Calculated properties

- HfZr4N5 [P63/mmc]: r2SCAN ρ 8.51 g/cc, energy relative to the most stable decomposition products 41 meV/atom, cohesive energy Ec 7.23 eV per atom, density of states at the Fermi level 0.30 per eV per atom
- (01-15) BiSn3Te4 surface [No. 166]: r2SCAN+rVV10 surface energy σ 0.31 J/m2
- ZrTiTe4 [P2/m]: phonons alone in r2SCAN, at 300 K (remark: relaxed again to a volume 10% larger than its try's) electron λ_mfp (300 K, r2SCAN) 4.3 nm
- Na2PbP2O7 [No. 2]: HSE06+D3 magnetic moment per atom 0.00 μ_B/atom
- HfTaAlC [No. 186]: r2SCAN bulk elastic modulus 176 GPa
- Y3Ge3Si2 [No. 43]: r2SCAN second-largest principal plasma energy ħω_p as a fraction of the largest 0.73, solar absorption efficiency of a flat surface 47 %, visible light transmittance of a film 200 nm thick 0.00 %, localized surface plasmon resonance quality factor −ε1/ε2 at 555 nm 0.00, R at 555 nm 52 %, reflectance contrast between polarisations at 555 nm 2 points
- K2Zn3SiAs4 [No. 21]: Boltzmann equation in r2SCAN relative coherence contribution to the lattice thermal conductivity at 300 K (BTE, r2SCAN) 14.92 %, κL anisotropy (max/min) at 300 K from the r²SCAN phonon BTE 2.93, minimum over directions of the lattice thermal conductivity κl at 300 K from r2SCAN Boltzmann transport 0.61 W/(m·K), average phonon linewidth-to-frequency ratio at 300 K from the Boltzmann transport equation with r2SCAN 3.81 %, average lattice thermal conductivity at 300 K (r2SCAN) 1.4 W/(m·K)
- PdAuSe4 [No. 10]: r2SCAN formation enthalpy -0.20 eV per atom